When Rb2VP2O8 [P-1] (element: Li) is calculated with r2SCAN+U, the mean binding energy of Li in the voids is 2.95 eV, the mean voltage on filling with Li is 2.95 V, the swelling on filling with Li is 2.6 % and the energy above rivals once filled with Li is 18 meV per atom.
We ran DFT (r2SCAN) on IrCa4O6 [R-3c] (remark: the magnetic order is undecided) and found that its net moment is 0.09 μB/atom.